Simulation summary

| crystal | space group | system | theory | result |
|---|---|---|---|---|
| Cu2TlSe2 | I4/mmm | on the lattice of Ag2TlSe2 | TPSS | density of states within about 0.2 eV of the Fermi level 0.676 states/eV per atom |
| AuNi<sub>2</sub>Ge | Fm-3m | - | PBEsol | density 12.30 g/cm³; mean distance to the nearest neighbour 2.570 Å; lattice constant a 5.935 Å; mean distance from the Ge site to its 8 nearest neighbours 2.570 Å |
| CoCa<sub>3</sub>Ge<sub>5</sub>O<sub>14</sub> | P321 | - | r2SCAN | largest spin moment on one atom 2.670 μB |
| Mn<sub>2</sub>MgSe<sub>3</sub> | Cmcm | - | PBE | volume 19.9 Å³/atom |
| PtCoNiSi₆ | Imm2, No. 44 | - | MACE-MPA-0 (machine-learned potential) | energy of formation -0.42 eV/atom |
| Pb<sub>8</sub>C<sub>7</sub>Ge | P3m1 | - | rev-vdW-DF2 | density of states within about 0.4 eV of the Fermi level 0.181 states/eV per atom |
| SnTi<sub>3</sub>S<sub>8</sub> | - | freestanding sheet, lattice fixed to that of Zr<sub>3</sub>SnS<sub>8</sub> | HSEsol | electron affinity 6.64 eV |
| NiCoFe<sub>2</sub>B<sub>4</sub> | Pm | sheared by +1.8% between the [001] and [010] axes | PBEsol | calculated band gap 0.00 eV |